First-principles data

formula & symmetry & system & method & result \\
\hline
cubic intermetallic Ca$_3$Ga & Fm$\bar{3}$m & under an applied pressure of 2 GPa & r²SCAN+D4 & density of states within about 0.2 eV of the Fermi level 0.688 states/eV per atom; mean Fermi velocity 3.680 10⁵ m/s \\
RuB2-type osmium diboride & - & under an applied pressure of 8 GPa & SCAN & density of states within about 0.2 eV of the Fermi level 0.178 states/eV per atom \\